Simulation summary

We ran r²SCAN on yttrium iron nickel silicide (Y2FeNiSi4) (space group No. 38) and found that its mean Fe spin moment together with the spin it induces in its surroundings is 1.45 Bohr magnetons. We ran r2SCAN+rVV10 on ordered W0.75Mo0.25SeS (space group No. 156) and found that its formation enthalpy is -0.79 eV atom⁻¹. When scandium ruthenium silicide (ScRu2Si) (space group No. 123) is calculated with r²SCAN, the spectral extent of optical hyperbolicity is 0.00 eV and the average interband ε₂ between 800 and 2500 nm is 8.0. When ordered Hf0.875Zr0.125O2 (space group No. 2) is calculated with r2SCAN shifted to the HSE06 gap, the direct optical absorption onset E_onset at 1 μm⁻¹ is 5.67 eV, the calculated blueshift of the absorption onset from the bandgap is 0.09 eV, the direct optical absorption onset E_onset at 10 μm⁻¹ is 6.45 eV, the optical absorption coefficient for vertical transitions at a wavelength of 589 nm is 0.00 per μm and the limiting efficiency of a 0.5-micrometre-thick solar cell based on the direct absorption spectrum is 0.0 %. We ran r²SCAN on Ca2Pt4GeSb3 (space group No. 115) and found that its Fermi-level DOS including spin-orbit effects is 0.49 per eV per atom. We ran r²SCAN on YZnAl3 (space group I4mm) and found that its bare conduction-electron plasma energy Ep is 3.93 eV, its minimum unscreened plasma energy over polarizations is 3.84 eV, its energy of the lowest-lying plasmon is 14.19 eV, its fraction of incident sunlight absorbed by an opaque specimen is 38 %, its visible light transmittance of a 10 nm film is 15 % and its spectral extent of optical hyperbolicity is 0.00 eV. When Ba5OSe4 (space group No. 79) is calculated with r2SCAN+rVV10 shifted to the HSE06 gap, the direct optical absorption onset E_onset at 1 μm⁻¹ is 3.11 eV, the calculated blueshift of the absorption onset from the bandgap is 0.19 eV, the direct optical absorption onset E_onset at 10 μm⁻¹ is 3.42 eV, the optical absorption coefficient for vertical transitions at a wavelength of 589 nm is 0.00 per μm and the limiting efficiency of a 0.5-micrometre-thick solar cell based on the direct absorption spectrum is 3.1 %. When cesium silver nickel chloride (CsAgNiCl6) (space group No. 149) is calculated with r2SCAN+U+rVV10 shifted to the HSE06 gap, the static refractive index n(0) is 2.10, the electronic contribution to the dielectric constant is 4.42, the index of refraction at 589 nm is 2.24, the birefringence Δn at long wavelengths is 0.189, the birefringence value (Δn) at λ = 589 nm is 1.134 and the direct optical absorption onset E_onset at 1 μm⁻¹ is 1.61 eV.